{"formula": "Pt3HfSe5Te3", "sg": "P3m1, no. 156", "case": "substitutional As impurity at the Se site (As_Se) (site 4 of 5), 1 in 15", "xc": "rev-vdW-DF2", "electronic density of states near the Fermi level (within about 0.4 eV) [states/eV per atom]": 0.290}
{"formula": "fergusonite LaNbO4", "sg": "C2/c", "case": "Ir substituting for Nb, 1 in 4", "xc": "PBEsol", "remark": "doubtful: the result may have an error that comes from the set-up or the analysis", "maximum site-projected spin moment [μ_B]": 0.857}